First-principles data

tetragonal Pt9NiSi5 (space group I-4m2), neutral interstitial H, 30 atoms per supercell, pure elements as reference / HSE06 hybrid DFT (remark: doubtful: it includes the strain energy of another functional's geometry) / E_form: 1.41 eV
VTe2 (space group P-6m2), neutral Te vacancy (site 1 of 4), 36-atom cell, Te-rich / MACE-MPA-0 (machine-learned potential) (remark: doubtful: it includes the strain energy of another functional's geometry) / E_form: 0.48 eV
tetragonal Ca2MgZn4Al3 (space group P-4m2), neutral Zn monovacancy (site 1 of 3), 30 atoms per supercell, pure elements as reference / r2SCAN meta-GGA (remark: doubtful) / E_form: 1.12 eV
tetragonal TaMnIrRh (space group I-4m2), neutral Rh on the Ir site, 32 atoms per supercell, pure elements as reference / HSE06 hybrid DFT (remark: doubtful: it includes the strain energy of another functional's geometry) / E_form: 0.05 eV
MoRh7 (space group Fm-3m), neutral C interstitial, 32-atom cell, Rh-rich / r2SCAN meta-GGA / E_form: 1.02 eV
chalcopyrite CuTlS2, neutral S monovacancy, 32 atoms per supercell, pure elements as reference / r2SCAN meta-GGA / E_form: 0.92 eV
trigonal NaLi2AcP2 (space group P-3m1), neutral Li monovacancy, 54 atoms per supercell, pure elements as reference / r2SCAN+rVV10 / E_form: 1.91 eV
tetragonal Nb2RhCo (space group P4/mmm), neutral Nb monovacancy, 32 atoms per supercell, pure elements as reference / PET-OMat-S (machine-learned potential) / E_form: 1.73 eV
W4MoO12 (space group I4/mmm), neutral W vacancy, 34-atom cell, from the pure elements / DFT (PBEsol) (remark: doubtful) / E_form: -2.49 eV
trigonal Rb3NaRu2O8 (space group P-3m1), neutral Na self-interstitial, 28 atoms per supercell, pure elements as reference / HSE06 hybrid DFT (remark: doubtful: it includes the strain energy of another functional's geometry) / E_form: -0.79 eV
rhombohedral ordered ScP0.5As0.5 (space group R-3m), neutral P monovacancy, 28 atoms per supercell, pure elements as reference / r2SCAN meta-GGA / E_form: 3.45 eV
tetragonal Sr2Ir4AlGe3 (space group P-4m2), neutral Ir monovacancy (site 1 of 3), 30 atoms per supercell, pure elements as reference / TM (remark: doubtful: it includes the strain energy of another functional's geometry) / E_form: 1.79 eV
Sc2IrCu (space group Fm-3m), neutral Cu vacancy, 32-atom cell, from the pure elements / DFT (PBEsol) / E_form: 0.55 eV
Al5P4As (space group Cm), neutral P vacancy (site 3 of 4), 50-atom cell, from the pure elements / DFT (PBEsol) / E_form: 4.27 eV
orthorhombic Mg2Zn5Te7 (space group Imm2), neutral Mg on the Te site (site 4 of 4), 28 atoms per supercell, pure elements as reference / HSE06 hybrid DFT (remark: doubtful: it includes the strain energy of another functional's geometry) / E_form: 3.69 eV
Sc5BiSe4 (space group Immm), neutral Se vacancy (site 2 of 2), 30-atom cell, from the pure elements / DFT-LDA (remark: doubtful: it includes the strain energy of another functional's geometry) / E_form: 4.23 eV
tetragonal In9SnBi2 (space group P4/mmm), neutral In monovacancy (site 2 of 4), 24 atoms per supercell, pure elements as reference / r2SCAN meta-GGA (remark: doubtful) / E_form: 0.11 eV
tetragonal CaRh2GeP (space group I4mm), neutral Ca monovacancy, 25 atoms per supercell, pure elements as reference / MACE-MPA-0 (machine-learned potential) / E_form: 2.89 eV
Ba2PdZn3Ga4 (space group P-4m2), neutral Ba vacancy, 30-atom cell, from the pure elements / BEEF-vdW (remark: doubtful: it includes the strain energy of another functional's geometry) / E_form: 2.75 eV
Hf2MoRu (space group P4/mmm), neutral Ru-on-Hf antisite, 32-atom cell, from the pure elements / r2SCAN meta-GGA / E_form: 1.02 eV
orthorhombic InGaAsSb (space group Pmm2), neutral In on the Ga site (site 3 of 3), 24 atoms per supercell, pure elements as reference / N12 (remark: doubtful: it includes the strain energy of another functional's geometry) / E_form: 0.19 eV
tetragonal Hf2Pt9Ga (space group P4/mmm), neutral Pt monovacancy (site 1 of 4), 24 atoms per supercell, pure elements as reference / HSE06 hybrid DFT (remark: doubtful: it includes the strain energy of another functional's geometry) / E_form: 1.64 eV
Y2Ni4Ga3Si (space group P-4m2), neutral Y vacancy, 30-atom cell, from the pure elements / DFT (PBEsol) / E_form: 4.49 eV
Yb4As3 (space group I-43d), neutral Yb vacancy, 28-atom cell, As-rich / SCAN (remark: doubtful: it includes the strain energy of another functional's geometry) / E_form: 1.94 eV